Compound; Space group; Case; Method; Effective polar-mode energy Epo [meV]; Longitudinal elastic constant supplied to AMSET [GPa]
wurtzite-derived ZnTiN2; -; temperature: 300, carriers: electrons, doping: 19; r2SCAN; 79; 252
monoclinic Sn3GeO5; P21; temperature: 300, carriers: holes, doping: 19; r2SCAN; 30; 74